{"formula": "Sn3CoRe2", "sg": "Cmmm", "case": "lattice fixed to that of Mn2CoSn3", "xc": "SevenNet-0 (machine-learned potential)", "softest optical mode frequency at q = 0 (negative if unstable) [cm^-1]": 19.07}
{"formula": "NiPdAu2Sb8", "sg": "I4/mmm", "xc": "HSEsol", "softest optical mode frequency at q = 0 (negative if unstable) [cm^-1]": 54.56}
{"formula": "WTaTi2N2", "sg": "P4mm", "xc": "DFT (PBEsol)", "softest optical mode frequency at q = 0 (negative if unstable) [cm^-1]": 77.63}
{"formula": "IrTaHf2O8", "sg": "Cmm2", "xc": "DFT (PBEsol)", "softest optical mode frequency at q = 0 (negative if unstable) [cm^-1]": 57.73}